{"formula": "La3AgGa3Ge2", "sg": "P-62m, No. 189", "xc": "r2SCAN", "lanthanum electric field gradient (Vzz) [×10²¹ V/m²]": 6.37, "La-site field-gradient asymmetry parameter": 0.31, "absolute value of eQV_zz/h at the lanthanum nucleus [MHz]": 31.7, "highest-frequency La NQR line [MHz]": 6.73, "silver electric field gradient (Vzz) [×10²¹ V/m²]": -4.88, "Ag-site field-gradient asymmetry parameter": 0.00}
{"formula": "Ag6ClF5", "sg": "C2/m, No. 12", "xc": "r2SCAN", "ΔEf [eV/atom]": -1.07}
{"formula": "AlGePo", "sg": "R-3m, No. 166", "xc": "r²SCAN+rVV10", "effective mass of holes in the a–b plane [m₀]": 0.84, "c-axis hole effective mass [m₀]": 0.090}
{"formula": "Y6PtZn5", "sg": "Cmmm, No. 65", "xc": "r2SCAN", "400–700 nm absorption cross section per volume of a sphere in water in the small-particle limit [μm²/μm³]": 18, "700–1350 nm absorption cross section per volume of a sphere in water in the small-particle limit [μm²/μm³]": 7.2}
{"formula": "Mg4Rh7Sb6", "sg": "Im-3m, No. 229", "xc": "r2SCAN", "400–700 nm absorption cross section per volume of a sphere in water in the small-particle limit [μm²/μm³]": 15, "700–1350 nm absorption cross section per volume of a sphere in water in the small-particle limit [μm²/μm³]": 4.2}
{"formula": "Sr2PdRhN2", "sg": "Pmmm, No. 47", "xc": "r2SCAN", "average atomic basin volume of strontium from Bader analysis [Å^3]": 17.7, "average atomic basin volume of palladium from Bader analysis [Å^3]": 24.1, "average atomic basin volume of rhodium from Bader analysis [Å^3]": 25.0, "average atomic basin volume of nitrogen from Bader analysis [Å^3]": 13.5}
{"formula": "Y3Pd2Au", "sg": "Cmmm, No. 65", "xc": "r2SCAN", "L* value": 74, "a* value": 3, "yellowness (b*)": 18, "CIELAB chroma C*": 19}
{"formula": "BaCa3Ni", "sg": "Pm-3m, No. 221", "xc": "r2SCAN", "400–700 nm absorption cross section per volume of a sphere in water in the small-particle limit [μm²/μm³]": 37, "700–1350 nm absorption cross section per volume of a sphere in water in the small-particle limit [μm²/μm³]": 8.1}
{"formula": "Nb4AuSnC2", "sg": "P-6m2", "xc": "r2SCAN", "electronic DOS at the Fermi energy [per eV per atom]": 0.46}
{"formula": "Co3Te8", "sg": "R-3, No. 148", "xc": "r2SCAN", "cobalt electric field gradient (Vzz) [×10²¹ V/m²]": 3.51, "Co-site field-gradient asymmetry parameter": 0.92, "absolute value of eQV_zz/h at the cobalt nucleus [MHz]": 35.6, "highest-frequency Co NQR line [MHz]": 6.93}
{"formula": "KAgSeO4", "sg": "P31c, No. 159", "xc": "r2SCAN", "effective mass of holes in the a–b plane [m₀]": 2.1}
{"formula": "YbAg2Se2", "sg": "P-3m1, No. 164", "xc": "r2SCAN", "unscreened plasma frequency [eV]": 0.59, "Fermi-surface rms average of vF [×10⁵ m/s]": 1.11, "interconnect figure of merit ρλ [×10⁻¹⁶ Ω m²]": 229, "minimum unscreened plasma frequency [eV]": 0.51, "largest principal value of ωp [eV]": 0.73, "best-axis ρλ [×10⁻¹⁶ Ω m²]": 165}
{"formula": "SrPd4AlSn2", "sg": "R-3m, No. 166", "xc": "r2SCAN", "calculated band gap with SOC [eV]": 0.00}
{"formula": "CaCo4Sb12", "sg": "Im-3, No. 204", "xc": "r2SCAN", "electronic DOS at the Fermi energy [per eV per atom]": 0.39}
{"formula": "C9H15GdO12", "sg": "Cc, No. 9", "xc": "r²SCAN+rVV10", "mean atomic volume [Å³ per atom]": 8.2}
{"formula": "C21H48N3NaZn", "sg": "P1, No. 1", "xc": "r²SCAN+rVV10", "ΔEf [eV/atom]": -0.14}